DFT results

HISS+SOC run on CsLiCdO2 (space group C2/m) finished: computed minimum vertical band gap = 3.651 eV